Formula	Symmetry	Functional	Density of electronic states g(E) within roughly 0.4 eV on either side of the Fermi level [states/eV per atom]	Mixing enthalpy with respect to Pm RuPd3Ge4 and Pm RuPd3Si4 [meV/atom]
Ge3 Pd3 Ru1 Si1	Pm, #6	PBEsol	0.312	9.350